| crystal | system | method | remark | result |
|---|---|---|---|---|
| clean Ru(0001) | reaction [C2H3O2]* + Hf(NO3)4 → NO3* + [C2H3O2]Hf(NO3)3* at a full inhibitor layer of acetic acid (bound by AcOH → C2H3O2* + ½ H2; 7.6 per nm²), 1.57 nm² cell | rev-vdW-DF2//r2SCAN+rVV10 | not checked against measurements; a product has no bond to the surface, and might desorb | ΔE, separated reactants → adsorbed products -1.11 eV |
| the reaction BH* → B* + H* on Cu(111) | - | rev-vdW-DF2 | not checked against measurements | reaction energy relative to isolated adsorbed species, without coadsorbate interactions 0.96 eV |
| Si(111):H (1 H per top Si) | etch step (*Si)GeH2(OH) → *SiH + GeH(OH)(g) (GeH(OH) leaving), 1.15 nm² cell | r2SCAN+rVV10 | this method missed its lab check on desorption | reaction energy for infinitely separated products 1.49 eV; desorption energy of the gas-phase product 0.38 eV |
| PFO* → PO* + F* on Mo(110) | - | r2SCAN+rVV10//rev-vdW-DF2 | not checked against measurements | reaction energy relative to isolated adsorbed species, without coadsorbate interactions -0.76 eV |
| the reaction NH3* → NH2* + H* on Ir(111) precovered with 7.8 NH per nm² | 1.03 nm² cell | r2SCAN+rVV10//rev-vdW-DF2 | not checked against measurements | reaction energy relative to isolated adsorbed species, without coadsorbate interactions 0.26 eV |
| amorphous InGaZnO4 with 6.9 OH per nm² | reaction O-H* + O-MoO2Cl* → (O)2MoO2* + HCl (later ligand exchange; following O-H* + MoO2Cl2 → O-MoO2Cl* + HCl; the grafted Mo is bonded to one O and one OH of the surface), 1.16 nm² cell | RPBE//r2SCAN+rVV10 | not checked against measurements; one patch of a glass that a learned potential made | energy of reaction to the separated products 0.19 eV; energy change of reaction up to the adsorbed products 0.23 eV; product desorption energy -0.04 eV |
| dissociation of adsorbed SiFI2 into SiFI* and I* on Si-terminated NiSi2(111) | - | optB88-vdW//rev-vdW-DF2 | not checked against measurements | reaction energy relative to isolated adsorbed species, without coadsorbate interactions -0.04 eV |
| the reaction SiBr3I* → SiBr3* + I* on Si-terminated C54-TiSi2(111) | - | rev-vdW-DF2 | not checked against measurements | reaction energy relative to isolated adsorbed species, without coadsorbate interactions -1.26 eV |